Simulation summary

Calculations on Ga3N2As [P3m1] with r²SCAN+rVV10+SOC yield a density of states within about 0.4 eV of the Fermi level of 0.083 states/eV per atom. With r2SCAN, we obtain for KB2TaO6 [R-3] a formation energy of -2.8 eV/atom. With HSE06, we obtain for hcp magnesium metal (ε_[11-20] = -3.6%, uniaxial) a density of states within about 0.2 eV of the Fermi level of 0.352 states/eV per atom and a mean Fermi velocity of 10.49 10⁵ m/s. Calculations on NbVRu2 [P4/mmm] with MACE-MPA-0 (machine-learned potential) yield a bulk modulus of 222 GPa. With PBEsol+U, we obtain for Na2CuAsS4 [I-42m] (on the lattice of Na2CuSbS4) a calculated smallest direct gap of 1.034 eV. With LDA, we obtain for AgAlGeS4 [I-4] a calculated smallest direct gap of 2.245 eV. Calculations on InBi [P4/nmm] (+0.8% biaxial strain in the (001) plane) with HSE06 yield a mean Fermi velocity of 7.244 10⁵ m/s, an energy relative to the unstrained cell of 0.578 meV/atom and a mean in-plane stress, positive in tension of 0.472 GPa. With LDA, we obtain for SnPb2O4 [P1] (+4.5% equibiaxial strain in (001)) a volume of 18 Å³/atom. With r²SCANh, we obtain for magnesium metatitanate (MgTiO3) [C2/m] (at the lattice parameters of MgSiO3) a calculated band gap of 5.1 eV. Measurements on unstrained MgTiO3 (geikielite, R-3) find a band gap of 3.7 eV. Calculations on AlB2N3 [Imm2] (at 5 GPa) with HSE06 yield a calculated band gap of 4.5 eV. With PBEsol, we obtain for MgGeSb2O8 [C2/m] a shear modulus (Hill average) of 32.21 GPa, a Young's modulus (Hill average) of 83.27 GPa, a Poisson's ratio (Hill average) of 0.292, a longitudinal speed of sound in a polycrystal of 4.599 km/s and a transverse speed of sound in a polycrystal of 2.490 km/s. With r2SCAN, we obtain for Ti3CuZn2 [P4/mmm] a volume of 15 Å³/atom. Calculations on cesium zirconium bromide (Cs2ZrBr6) [P-3m1] with r²SCAN+rVV10 yield a formation energy of -2.1 eV/atom. When Cs2ZrBr6 (Fm-3m) is measured, the formation enthalpy is -1665 kJ/mol (298 K). With HSE06+D3, we obtain for Li2TeI6 [R-3] a calculated band gap of 2.7 eV. Calculations on tungsten carbide (WC) [Cmcm] with LDA yield a density of states within about 0.2 eV of the Fermi level of 0.417 states/eV per atom and a mean Fermi velocity of 7.176 10⁵ m/s. With PET-MAD-S 1.6 (machine-learned potential), we obtain for In2Ga3P4Sb [R3m] (-1.6% equibiaxial strain in (0001)) a volume of 24 Å³/atom.